Calculated properties

When La3SbS6 in Cmc2_1, No. 36 is calculated with a fit to the RPA's screening (on r2SCAN's bands), the inverse range of the screening is 1.24 Å⁻¹. When rock-salt PbTe in Fm-3m is calculated with a fit to the RPA's screening (on r2SCAN's bands), the inverse range of the screening is 1.15 Å⁻¹. When Cd4Te2SeS in I-4, No. 82 is calculated with a fit to the RPA's screening (on r2SCAN's bands), the inverse range of the screening is 1.16 Å⁻¹. We ran a fit to the RPA's screening (on r2SCAN's bands) on Na3La9O3(BO3)8 in P-62m and found that its inverse range of the screening is 1.39 Å⁻¹. We ran a fit to the RPA's screening (on r2SCAN's bands) on Pb15Tm8SnSb8O48 in P1, No. 1 and found that its inverse range of the screening is 1.35 Å⁻¹. We ran a fit to the RPA's screening (on r2SCAN's bands) on orthorhombic SrSnO3 in Pnma and found that its inverse range of the screening is 1.43 Å⁻¹. We ran a fit to the RPA's screening (on r2SCAN's bands) on Ag2InGaTe2Se2 in C2, No. 5 and found that its inverse range of the screening is 1.17 Å⁻¹. When Zn2SiO5 in Imm2, No. 44 is calculated with a fit to the RPA's screening (on r2SCAN's bands), the inverse range of the screening is 1.35 Å⁻¹.